First-principles data

formula  symmetry  system  lab value  method  remark  result
ordered SrHf0.5Ti0.5O3  Pmm2  uniaxially strained by +2.25% along [100]  -  DFT (PBEsol)  -  longest Ti bond length in the first coordination shell 2.203 angstrom; avg. transverse strain ε_T -0.488 %
aluminum(III) oxide  R-3  +1.6% (0001) biaxial strain, out-of-plane dimension fixed  unstrained Al2O3 (phase not stated): band gap = 8.7 eV  PBE0@PBE  -  calculated band gap E_g 7.86 eV
CdSnO2  Cmc2_1  -  -  rVV10  -  Hill shear modulus 23.12 GPa; modulus of elasticity (Hill average) 62.25 GPa
MgSn5O6  Cm  +0.8% uniaxial strain along [010]  -  r2SCAN meta-GGA  doubtful  conduction-band effective mass 0.38 m_e